DFT results

crystal	space group	method	N(E) within ~0.2 eV of E_F [states/eV per atom]
KZn2Cd2As3	R-3m	LDA	0.105
orthorhombic NbTi2Ge6	C222, No. 21	r²SCAN	0.330